{"formula": "ordered InAs0.25Sb0.75", "sg": "R3m", "xc": "MS-PBEl", "remark": "doubtful: it includes the strain energy of another functional's geometry", "energy of formation [eV per atom]": -0.13}